- Rh (space group Fm-3m), at 10 GPa: MS2 density of states within about 0.2 eV of the Fermi energy 1.129 states/eV per atom, average electron speed at the Fermi level 6.673 10⁵ m/s
- niobium tungsten selenide (NbWSe4) (space group P-6m2), +2.4% equibiaxial strain in (0001): GFN1-xTB (tight binding) density of states within about 0.2 eV of the Fermi energy 0.810 states/eV per atom, elastic strain energy 10.10 meV atom⁻¹, average in-plane stress (σxx + σyy)/2 (tensile > 0) 3.456 GPa
- MoSnS4, sheet, on the lattice of VSnS4: PBE density of states within about 0.2 eV of the Fermi energy 0.397 states/eV per atom
- CoNiGeSi (space group Pm): r²SCAN density of states within about 0.2 eV of the Fermi energy 0.304 states/eV per atom